At the r²SCAN level, Ba₂Sn₂S₃O₃ (Fmmm) (remark: doubtful: the cell and its end members may not have kept one structure) shows an alloy formation enthalpy from the Pm3̄m parent compounds BaSnO₃ and BaSnS₃ of 151.5 meV per atom.